First-principles data

[r2SCAN+rVV10] polar Pca2₁ phase of Hf0.75Zr0.25O2 with 3.12 cat.% Mg and compensating vacancies on 1.56% of O sites, cell and ions relaxed to zero stress, single Hf23Zr8MgO63 SQS cell: mean q_B(Mg) = 1.77 e, mean q_B(Hf) = 2.73 e, mean q_B(Zr) = 2.69 e, mean q_B(O) = -1.36 e